Simulation summary

1. IrI4F2 (I4/mmm): rev-vdW-DF2 magnetic moment per atom 0.00 Bohr magnetons per atom
2. Bi4SnSe7 (P-3m1): r²SCAN+rVV10 magnetic moment per atom 0.00 Bohr magnetons per atom
3. Tl3(BH4)Br2 (C222): r²SCAN+rVV10 magnetic moment per atom 0.00 Bohr magnetons per atom
4. LaRh3Ga2 (P6/mmm): PBEsol magnetic moment per atom 0.00 Bohr magnetons per atom
5. HfAl2 (Cmmm): PBEsol magnetic moment per atom 0.00 Bohr magnetons per atom
6. MgZr2Tl (Fm-3m): r2SCAN magnetic moment per atom 0.00 Bohr magnetons per atom
7. Sc2TaMoC4 (Imma): r2SCAN magnetic moment per atom 0.00 Bohr magnetons per atom
8. MoAsTe (R-3m): r²SCAN+D4 magnetic moment per atom 0.00 Bohr magnetons per atom
9. Ho6BiSbO6 (Cm): r2SCAN (remark: 4f moments left out) magnetic moment per atom 0.00 Bohr magnetons per atom
10. CsYTe2 (R3m): r²SCAN+rVV10 magnetic moment per atom 0.00 Bohr magnetons per atom
11. TlPdTe (P213): r2SCAN magnetic moment per atom 0.00 Bohr magnetons per atom
12. MgGa (Cmcm): r2SCAN magnetic moment per atom 0.00 Bohr magnetons per atom